First-principles data

Sr<sub>4</sub>MgSi<sub>2</sub>N<sub>6</sub> (No. 70), at T = 300 K by r²SCAN => phonon thermal conductivity in the a direction inside one 100 nm grain 5.6 W m-1 K-1, grain-interior phonon thermal conductivity parallel to b at 100 nm grain size 2.2 W m-1 K-1, c-axis κ<sub>ph</sub> within one 100 nm crystallite 2.0 W m-1 K-1
NaSmS<sub>2</sub> (No. 166), at T = 600 K by r²SCAN => phonon thermal conductivity in the a direction inside one 100 nm grain 1.8 W m-1 K-1, grain-interior phonon thermal conductivity parallel to b at 100 nm grain size 1.8 W m-1 K-1, c-axis κ<sub>ph</sub> within one 100 nm crystallite 0.62 W m-1 K-1
Sr<sub>2</sub>FePdO<sub>6</sub> (No. 148), at T = 300 K by r2SCAN+U (remark: These force constants put the top of the spectrum at 605 cm⁻¹, where frozen waves give 657, so the fit is doubtful; metallic, and in good metals electrons carry most of the heat; the lattice part leaves out scattering by electrons, so may be too high) => phonon thermal conductivity in the a direction inside one 100 nm grain 1.5 W m-1 K-1, grain-interior phonon thermal conductivity parallel to b at 100 nm grain size 1.5 W m-1 K-1, c-axis κ<sub>ph</sub> within one 100 nm crystallite 1.6 W m-1 K-1
Cr2WF8 (P-1), at 300 K by r2SCAN+U => phonon thermal conductivity in the a direction inside one 100 nm grain 3.2 W m-1 K-1, grain-interior phonon thermal conductivity parallel to b at 100 nm grain size 1.4 W m-1 K-1, c-axis κ<sub>ph</sub> within one 100 nm crystallite 2.0 W m-1 K-1
MnIn<sub>2</sub>SeS<sub>3</sub> (No. 1), at T = 600 K by r2SCAN+rVV10 => phonon thermal conductivity in the a direction inside one 100 nm grain 1.4 W m-1 K-1, grain-interior phonon thermal conductivity parallel to b at 100 nm grain size 1.4 W m-1 K-1, c-axis κ<sub>ph</sub> within one 100 nm crystallite 1.9 W m-1 K-1
Ba<sub>3</sub>Se<sub>2</sub>S (No. 15), at T = 600 K by r2SCAN+rVV10 => phonon thermal conductivity in the a direction inside one 100 nm grain 1.8 W m-1 K-1, grain-interior phonon thermal conductivity parallel to b at 100 nm grain size 1.7 W m-1 K-1, c-axis κ<sub>ph</sub> within one 100 nm crystallite 1.8 W m-1 K-1
La5GaSe8 (I-4), at 300 K by r2SCAN+rVV10 => phonon thermal conductivity in the a direction inside one 100 nm grain 0.65 W m-1 K-1, grain-interior phonon thermal conductivity parallel to b at 100 nm grain size 0.65 W m-1 K-1, c-axis κ<sub>ph</sub> within one 100 nm crystallite 0.74 W m-1 K-1
CaZnGeO<sub>4</sub> (No. 63), at T = 300 K by r²SCAN => phonon thermal conductivity in the a direction inside one 100 nm grain 5.6 W m-1 K-1, grain-interior phonon thermal conductivity parallel to b at 100 nm grain size 5.0 W m-1 K-1, c-axis κ<sub>ph</sub> within one 100 nm crystallite 13 W m-1 K-1
ZrVO<sub>4</sub> (No. 13), at T = 300 K by r2SCAN+U => phonon thermal conductivity in the a direction inside one 100 nm grain 6.4 W m-1 K-1, grain-interior phonon thermal conductivity parallel to b at 100 nm grain size 4.7 W m-1 K-1, c-axis κ<sub>ph</sub> within one 100 nm crystallite 7.4 W m-1 K-1
NbBr<sub>4</sub> (No. 12), at T = 300 K by r2SCAN+rVV10 => phonon thermal conductivity in the a direction inside one 100 nm grain 0.56 W m-1 K-1, grain-interior phonon thermal conductivity parallel to b at 100 nm grain size 3.6 W m-1 K-1, c-axis κ<sub>ph</sub> within one 100 nm crystallite 0.56 W m-1 K-1
InMoO<sub>4</sub> (No. 15), at T = 600 K by r2SCAN+U => phonon thermal conductivity in the a direction inside one 100 nm grain 3.0 W m-1 K-1, grain-interior phonon thermal conductivity parallel to b at 100 nm grain size 1.7 W m-1 K-1, c-axis κ<sub>ph</sub> within one 100 nm crystallite 3.0 W m-1 K-1
Na<sub>3</sub>BO<sub>3</sub> (No. 14), at T = 300 K by r²SCAN => phonon thermal conductivity in the a direction inside one 100 nm grain 1.9 W m-1 K-1, grain-interior phonon thermal conductivity parallel to b at 100 nm grain size 1.5 W m-1 K-1, c-axis κ<sub>ph</sub> within one 100 nm crystallite 1.7 W m-1 K-1
EuClF (P4/nmm), at 300 K by r²SCAN => phonon thermal conductivity in the a direction inside one 100 nm grain 2.7 W m-1 K-1, grain-interior phonon thermal conductivity parallel to b at 100 nm grain size 2.7 W m-1 K-1, c-axis κ<sub>ph</sub> within one 100 nm crystallite 1.4 W m-1 K-1
AgAlGeS4 (I-4), at 300 K by r²SCAN => phonon thermal conductivity in the a direction inside one 100 nm grain 1.3 W m-1 K-1, grain-interior phonon thermal conductivity parallel to b at 100 nm grain size 1.3 W m-1 K-1, c-axis κ<sub>ph</sub> within one 100 nm crystallite 1.5 W m-1 K-1
Sr6MnIn(BO3)6 (P-1), at 600 K by r2SCAN+U => phonon thermal conductivity in the a direction inside one 100 nm grain 1.3 W m-1 K-1, grain-interior phonon thermal conductivity parallel to b at 100 nm grain size 1.3 W m-1 K-1, c-axis κ<sub>ph</sub> within one 100 nm crystallite 1.2 W m-1 K-1
Na<sub>3</sub>ScBr<sub>6</sub> (No. 163), at T = 300 K by r2SCAN+rVV10 => phonon thermal conductivity in the a direction inside one 100 nm grain 0.43 W m-1 K-1, grain-interior phonon thermal conductivity parallel to b at 100 nm grain size 0.43 W m-1 K-1, c-axis κ<sub>ph</sub> within one 100 nm crystallite 0.55 W m-1 K-1